Simulation summary

PBEsol ΔSCF on r2SCAN+rVV10 geometries predicts that a surface Ga atom (bonded to 4 O, and to N of the adsorbate; 2.3 Å below the adsorbate-free surface's top heavy atom) beside intact adsorbed aniline on amorphous InGaZnO4 with 6.9 OH per nm² (coverage 0.86 per nm²) (remark: its lab check passed, but had no case like this; one small patch, and a learned potential made the glass; the surface is metastable, as it has a lower form; its calibration, in a metal, may not carry over) has a core-level Ga 2p3/2 binding energy (from the vacuum level of the adsorbate-free surface, calibrated to one measured line) of 1121.95 eV.